- beta-LAH, (001)-oriented surface, 5.2-Å-thick slab: DFT-HSE06 slab thickness between the outermost nuclei 4.333 Å, shortest nearest-neighbor distance 1.628 Å
- PtNa<sub>2</sub>S<sub>2</sub> (Cmc2<sub>1</sub>, no. 36), (100)-oriented surface, 5.3-Å-thick slab: HISS (remark: doubtful: the k-mesh, or the interpolation on it, may be too coarse) ionization potential (IP) 4.9 eV
- MgBa<sub>2</sub>As<sub>2</sub> (Ibam, no. 72): DFT-r2SCAN lattice constant a 7.177 Å, unit-cell edge length b 13.47 Å, length of lattice vector c 6.654 Å
- Ag<sub>3</sub>AuLa<sub>3</sub> (Imm2, no. 44), (010)-oriented surface, 9.4-Å-thick slab: r²SCAN+SOC workfunction 3.3 eV
- NiCs<sub>2</sub>Br<sub>5</sub> (I4mm, no. 107), (100)-oriented surface, 15.0-Å-thick slab: r²SCAN+rVV10 ionization potential (IP) 6.3 eV
- TaHfN<sub>2</sub> (P-3m1, no. 164), tin substituting for hafnium, 1 out of 9: DFT-HSE06 density of states within about 0.4 eV of the Fermi energy 0.264 states/eV per atom
- GaAl5P3Sb3 (Pm): DFT-r2SCAN lattice constant a 5.802 Å, unit-cell edge length b 4.108 Å, length of lattice vector c 12.35 Å
- ZnCdSe<sub>2</sub> (C2, no. 5), bismuth substituting for selenium (next to 1 Cd and 3 Zn), 1 out of 18: DFT-r2SCAN (remark: doubtful) theoretical HOMO-LUMO energy gap ΔE<sub>HL</sub> 0.162 eV
- orthorhombic indium(II) sulfide (Pnnm, no. 58): DFT-HSE06 (remark: doubtful: it includes the strain energy of another functional's geometry) formation enthalpy -0.6 eV/atom [measured: formation enthalpy -138.1 kJ/mol (298.15 K)]
- yttrium hexaboride (Pm-3m, no. 221), scandium substituting for yttrium, 1 out of 4: DFT-PBEsol substitutional energy 1.1 eV
- V2Mo, (110) film, about 11 Å thick: HSE12s theoretical energy gap 0.0 eV
- TiNi9Si2 (P4/mmm): SG4 density of states within about 0.4 eV of the Fermi energy 0.614 states/eV per atom
- Fe<sub>5</sub>VTi<sub>4</sub> (P4/mmm, no. 123): DFT-PBEsol (remark: without LO-TO splitting) top zone-centre optical mode 375 cm-1
- Ga<sub>3</sub>InAg<sub>3</sub> (P6<sub>3</sub>/mmc, no. 194): PET-OMat-S (machine-learned potential) C11 84.41 GPa, C12 47.72 GPa, C13 42.67 GPa, C33 85.00 GPa, C44 0.06 GPa
- PbCs<sub>2</sub>Br<sub>4</sub> (C2/m, no. 12), (100)-oriented surface, 6.2-Å-thick slab: DFT-r2SCAN surface formation energy 0.2 J/m²
- Ni<sub>6</sub>PdFe<sub>3</sub> (P2<sub>1</sub>/m, no. 11), (100)-oriented surface, 12.6-Å-thick slab: DFT-HSE06 workfunction 4.2 eV
- CuRhYLa, slab model of the (110) surface, thickness t ≈ 10 Å: DFT-PBEsol workfunction 2.8 eV
- ZnCsI<sub>3</sub> (C2/m, no. 12): MS0 (remark: doubtful: it includes the strain energy of another functional's geometry) formation enthalpy -1.2 eV/atom
- aluminium sulphide (Cmc2<sub>1</sub>, no. 36): HSE06+D3(BJ) electron effective mass 0.51 m0
- alpha-VBiPbO<sub>5</sub>, neutral vacancy on the bismuth sublattice, 32-atom supercell, elemental reference states: r²SCAN+rVV10 formation enthalpy 6.1 eV
- Zn<sub>5</sub>CdSeTe<sub>5</sub> (P3m1, no. 156): DD-r²SCANH theoretical width of the largest electronic gap close to E<sub>F</sub> 2.189 eV, theoretical HOMO-LUMO energy gap ΔE<sub>HL</sub> 2.189 eV
- MgAs<sub>4</sub> (P2<sub>1</sub>/c, no. 14): DFT-r2SCAN E<sub>onset</sub> (α = 10 μm⁻¹) 1.867 eV, reflectance R at λ = 589 nm 38.59 %, 589 nm refractive index 4.150, absorption index k at 589 nm 0.715, 193 nm refractive index 1.524, absorption index k at 193 nm 2.471
- Ni<sub>2</sub>Ir<sub>8</sub>V (C2/m, no. 12): MS1 density of states within about 0.4 eV of the Fermi energy 0.954 states/eV per atom
- NiRhFeMo (I-4m2, no. 119), (100)-oriented surface, 7.3-Å-thick slab: DFT-PBEsol surface formation energy 3.0 J/m²
- ScYAsTe (R3m, no. 160), (11-20)-oriented surface, 8.0-Å-thick slab: SevenNet-0 (machine-learned potential) surface formation energy 0.7 J/m²
- AuAgCs<sub>2</sub>Cl<sub>5</sub>F (Fmm2, no. 42): DFT-r2SCAN mean atomic volume 28 Å³ per atom
- GaPd<sub>2</sub>Mg (P4/mmm, no. 123), cadmium substituting for gallium, 1 out of 8: OFR2 density of states within about 0.4 eV of the Fermi energy 0.392 states/eV per atom
- TlKS (P2<sub>1</sub>/m, no. 11), (100)-oriented surface, 16.7-Å-thick slab: DFT-HSE06 theoretical energy gap 2.1 eV
- ScGe<sub>2</sub>TaO<sub>8</sub> (I-4, no. 82), neutral tantalum-on-germanium antisite defect (site 1 of 2), 24-atom supercell, elemental reference states: r²SCAN+D3(BJ)-ATM formation enthalpy -2.3 eV
- MnReAu2Ga4 (C2/m): MACE-MPA-0 (machine-learned potential) maximum zone-centre phonon frequency ω<sub>max</sub> of the modelled cell 214.3 cm-1, formation energy referenced to the Pmma phases of MnAuGa<sub>2</sub> and ReAuGa<sub>2</sub> -14.16 meV/atom
- ZnHg<sub>2</sub>STe<sub>2</sub> (I-4m2, no. 119): DFT-HSE06 (remark: doubtful: it includes the strain energy of another functional's geometry) formation enthalpy -0.3 eV/atom
- NiRu<sub>4</sub>Y<sub>5</sub> (P4/mmm, no. 123), (101)-oriented surface, 9.9-Å-thick slab: r²SCAN+rVV10 workfunction 3.3 eV